{"compound": "m-hafnium oxide", "system": "technetium on the hafnium site, overall spin moment 2 μB when the defect charge is +1, 3 μB when it is 0", "method": "DFT (r2SCAN)", "remark": "such values missed their lab check", "energy released on relaxing charge state +1 from the equilibrium geometry of charge state 0 to its own [eV]": 1.20, "dimensionless Huang–Rhys coupling constant S for the defect relaxing in charge state +1 from its charge 0 geometry": 30, "energy of the effective phonon mode at charge +1, 1D configuration coordinate for the +1/0 transition [meV]": 34, "energy released on relaxing charge state 0 from the equilibrium geometry of charge state +1 to its own [eV]": 1.40, "dimensionless Huang–Rhys coupling constant S for the defect relaxing in charge state 0 from its charge +1 geometry": 46, "energy of the effective phonon mode at charge 0, 1D configuration coordinate for the +1/0 transition [meV]": 26}
{"compound": "alpha-quartz silica", "space_group": "P3₂21", "system": "interstitial iridium, overall spin moment 0 μB when the defect charge is -1, 1 μB when it is -2, metastable arrangement when it is -2", "method": "HISS", "remark": "from an extrapolated curve; such values missed their lab check", "energy released on relaxing charge state -2 from the equilibrium geometry of charge state -1 to its own [eV]": 3.01}
{"compound": "4H-silicon carbide", "space_group": "P6₃mc", "system": "calcium on the silicon site, quasi-cubic Si site, spin moment 1 μB in charge state -1 and 0 μB in charge state -2", "method": "DFT (r2SCAN)", "remark": "such values missed their lab check", "energy released on relaxing charge state -1 from the equilibrium geometry of charge state -2 to its own [eV]": 0.26, "dimensionless Huang–Rhys coupling constant S for the defect relaxing in charge state -1 from its charge -2 geometry": 4.8, "energy of the effective phonon mode at charge -1, 1D configuration coordinate for the -1/-2 transition [meV]": 41, "energy released on relaxing charge state -2 from the equilibrium geometry of charge state -1 to its own [eV]": 0.38, "dimensionless Huang–Rhys coupling constant S for the defect relaxing in charge state -2 from its charge -1 geometry": 7.0, "energy of the effective phonon mode at charge -2, 1D configuration coordinate for the -1/-2 transition [meV]": 47}
{"compound": "monoclinic IGZO (InGaZnO₄)", "space_group": "P2/m", "system": "vacancy on the oxygen sublattice adjacent to nitrogen on the oxygen site, ordered cations, O-site coordination 2 Ga + 2 Zn (2.03 Å mean) and 3 In + 1 Zn (2.12 Å mean), magnetic moment 0 μB at charge +3 and 1 μB at charge +2", "method": "DD-r2SCAN", "remark": "one charge is never the lowest (negative U); a lower electronic state was found; the pair isn't bound at some charges; from an extrapolated curve; such values missed their lab check", "energy released on relaxing charge state +2 from the equilibrium geometry of charge state +3 to its own [eV]": 5.98}
{"compound": "β-gallium oxide", "space_group": "C2/m", "system": "nitrogen on the oxygen site, O site surrounded by 3 Ga atoms averaging 1.87 Å away, m_tot(q = +1) = 0 μB, m_tot(q = 0) = 1 μB", "method": "DD-r2SCAN", "remark": "a lower electronic state was found; such values missed their lab check", "energy released on relaxing charge state +1 from the equilibrium geometry of charge state 0 to its own [eV]": 2.38, "dimensionless Huang–Rhys coupling constant S for the defect relaxing in charge state +1 from its charge 0 geometry": 30, "energy of the effective phonon mode at charge +1, 1D configuration coordinate for the +1/0 transition [meV]": 80, "energy of the effective phonon mode at charge 0, 1D configuration coordinate for the +1/0 transition [meV]": 35}
{"compound": "diamond cubic silicon", "system": "substitutional iron impurity, overall spin moment 3 μB when the defect charge is +1, 4 μB when it is 0", "method": "DFT (r2SCAN)", "remark": "the spin is unsure; such values missed their lab check", "energy released on relaxing charge state +1 from the equilibrium geometry of charge state 0 to its own [eV]": 0.03, "dimensionless Huang–Rhys coupling constant S for the defect relaxing in charge state +1 from its charge 0 geometry": 2.0, "energy of the effective phonon mode at charge +1, 1D configuration coordinate for the +1/0 transition [meV]": 16, "energy released on relaxing charge state 0 from the equilibrium geometry of charge state +1 to its own [eV]": 0.04, "dimensionless Huang–Rhys coupling constant S for the defect relaxing in charge state 0 from its charge +1 geometry": 2.1, "energy of the effective phonon mode at charge 0, 1D configuration coordinate for the +1/0 transition [meV]": 19}
{"compound": "alpha-gallium nitride", "system": "vacancy on the nitrogen sublattice adjacent to indium on the gallium site, overall spin moment 0 μB when the defect charge is +1, 1 μB when it is 0", "method": "DD-r2SCAN", "remark": "such values missed their lab check", "energy released on relaxing charge state +1 from the equilibrium geometry of charge state 0 to its own [eV]": 0.71, "dimensionless Huang–Rhys coupling constant S for the defect relaxing in charge state +1 from its charge 0 geometry": 24, "energy of the effective phonon mode at charge +1, 1D configuration coordinate for the +1/0 transition [meV]": 26, "energy released on relaxing charge state 0 from the equilibrium geometry of charge state +1 to its own [eV]": 0.67, "dimensionless Huang–Rhys coupling constant S for the defect relaxing in charge state 0 from its charge +1 geometry": 21, "energy of the effective phonon mode at charge 0, 1D configuration coordinate for the +1/0 transition [meV]": 27}
{"compound": "m-zirconia", "system": "vacancy on the zirconium sublattice, overall spin moment 1 μB when the defect charge is -1, 0 μB when it is -2, metastable arrangement when it is -1", "method": "DFT (r2SCAN)", "remark": "one charge is never the lowest (negative U); from an extrapolated curve; such values missed their lab check", "energy released on relaxing charge state -1 from the equilibrium geometry of charge state -2 to its own [eV]": 1.18, "dimensionless Huang–Rhys coupling constant S for the defect relaxing in charge state -1 from its charge -2 geometry": 40}
{"compound": "alpha-alumina", "space_group": "R3̄c", "system": "vacancy on the aluminum sublattice, overall spin moment 1 μB when the defect charge is -2, 0 μB when it is -3", "method": "DD-r2SCAN", "remark": "such values missed their lab check", "energy released on relaxing charge state -2 from the equilibrium geometry of charge state -3 to its own [eV]": 1.58, "dimensionless Huang–Rhys coupling constant S for the defect relaxing in charge state -2 from its charge -3 geometry": 23, "energy of the effective phonon mode at charge -2, 1D configuration coordinate for the -2/-3 transition [meV]": 62, "energy released on relaxing charge state -3 from the equilibrium geometry of charge state -2 to its own [eV]": 1.71, "dimensionless Huang–Rhys coupling constant S for the defect relaxing in charge state -3 from its charge -2 geometry": 23, "energy of the effective phonon mode at charge -3, 1D configuration coordinate for the -2/-3 transition [meV]": 68}
{"compound": "beta-Si3N4", "space_group": "P63/m", "system": "Nb on Si's site, net spin 1 μB at charge -2 and 0 μB at charge -3", "method": "DD-r2SCAN", "remark": "one charge is never the lowest (negative U); such values missed their lab check", "energy released on relaxing charge state -2 from the equilibrium geometry of charge state -3 to its own [eV]": 2.09, "energy released on relaxing charge state -3 from the equilibrium geometry of charge state -2 to its own [eV]": 1.02}
{"compound": "zinc-blende SiGe", "system": "manganese on the silicon site, ordered alloy, total magnetic moment 2 μB for q = +1 and 3 μB for q = 0", "method": "DFT (r2SCAN)", "remark": "may be a broken-symmetry spin state; one charge would lose its carrier to a band; such values missed their lab check", "energy released on relaxing charge state +1 from the equilibrium geometry of charge state 0 to its own [eV]": 0.02, "dimensionless Huang–Rhys coupling constant S for the defect relaxing in charge state +1 from its charge 0 geometry": 0.94, "energy of the effective phonon mode at charge +1, 1D configuration coordinate for the +1/0 transition [meV]": 26, "energy released on relaxing charge state 0 from the equilibrium geometry of charge state +1 to its own [eV]": 0.02, "dimensionless Huang–Rhys coupling constant S for the defect relaxing in charge state 0 from its charge +1 geometry": 0.95, "energy of the effective phonon mode at charge 0, 1D configuration coordinate for the +1/0 transition [meV]": 26}